DFT results

Sr3V2H2O5 (Immm); r2SCAN; total magnetic moment per atom 0.00 μB per atom
TlNiCl3 (R-3m); r2SCAN+U+rVV10; E_f -1.09 eV atom⁻¹